{"compound": "In4C2Ge", "space_group": "R3m", "method": "rev-vdW-DF2", "ρ [g/cc]": 6.335, "avg. NN distance r_NN [Å]": 2.433, "lattice parameter a [Å]": 3.583, "c-axis length [Å]": 39.32, "average distance from the In site to the atoms in its nearest-neighbour shell [Å]": 2.370}
{"compound": "TeMoO6", "space_group": "Pmm2", "method": "DFT (PBE)", "ρ [g/cc]": 4.712, "avg. NN distance r_NN [Å]": 1.865, "lattice parameter a [Å]": 3.809, "unit-cell parameter b [Å]": 7.606, "c-axis length [Å]": 3.888, "⟨d_NN⟩ (Te site, 5-fold coordination) [Å]": 1.918}